## p(2×1)-O/Mo(110) (0.5 ML, threefold hollow), surface Mo atom (bonded to O and 10 Mo, and to O of the adsorbate; 1.1 Å below the adsorbate-free surface's top heavy atom) beside reacted AlMe2(OiPr) (split into C4H10AlO (on Mo and O) and CH3 (on Mo)), surface coverage 0.89 nm⁻²
r2SCAN ΔSCF on r2SCAN+rVV10 geometries results
remark: its lab check passed, but had no case like this; other products may be lower
Mo 3d5/2 binding energy (referenced to the Fermi level, calibrated to one measured line): 227.99 eV
XPS chemical shift of Mo 3d5/2 from the substrate component: 0.09 eV
initial-state contribution to the Mo 3d5/2 core-level shift relative to the substrate peak: 0.26 eV
final-state (screening) contribution to the Mo 3d5/2 binding energy shift from the substrate line: -0.17 eV